Simulation summary

otherwise clean Si0.5Ge0.5(001)-2×1, strained to the lattice of Si (−2.0%), reaction SiCl2* → SiCl* + Cl* (decomposition of an adsorbed fragment; the group's Cl moves to a surface Ge atom that is bonded to its site) bridging neighbouring atoms of two dimers in one row (Si and Si), 2.36 nm² cell | transition-state theory on HSE06-D3(BJ)//r2SCAN+rVV10 (remark: r2SCAN+rVV10 missed its lab check on barriers; one random arrangement of the alloy; the reference surface relaxed to a lower form) | log10 of the rate constant of crossing the barrier in s⁻¹ (400 °C) 7.1 | log10 of the rate constant of crossing the barrier in s⁻¹ (600 °C) 8.3 | log10 of the rate constant of crossing the barrier in s⁻¹ (800 °C) 9.2 | log10 of the rate constant of crossing the barrier in s⁻¹ (1000 °C) 9.7
hydroxylated α-cristobalite SiO2(101) with 4.9 single silanols per nm², reaction O-SiH3* + N2H4 → O-SiH2(NHNH2)* + H2 (co-reactant's ligand exchange; following O-H* + SiH3(NiPr2) → O-SiH3* + HNiPr2; the grafted Si is bonded to one O of the surface), in-plane supercell area 1.63 nm² | transition-state theory on ωB97M-V//r2SCAN+rVV10 with a CCSD(T) cluster correction (remark: r2SCAN+rVV10 missed its lab check on barriers; a higher saddle may lie on the way) | log10 of the rate constant of crossing the barrier in s⁻¹ (from the adsorbed state, 300 °C) -1.2 | log10 of the rate constant of crossing the barrier in s⁻¹ (from the adsorbed state, 400 °C) 0.7
otherwise clean Si(001)-2×1 at ε∥ = +3.0%, reaction H* + H* → H2(g) (recombinative desorption) at the two atoms of one dimer (Si-H and Si-H), in-plane supercell area 2.51 nm² | transition-state theory on RPBE//r2SCAN+rVV10 (remark: r2SCAN+rVV10 missed its lab check on barriers) | log10 of the rate constant of crossing the barrier in s⁻¹ (400 °C) -3.4 | log10 of the rate constant of crossing the barrier in s⁻¹ (600 °C) 0.5 | log10 of the rate constant of crossing the barrier in s⁻¹ (800 °C) 2.9 | log10 of the rate constant of crossing the barrier in s⁻¹ (1000 °C) 4.6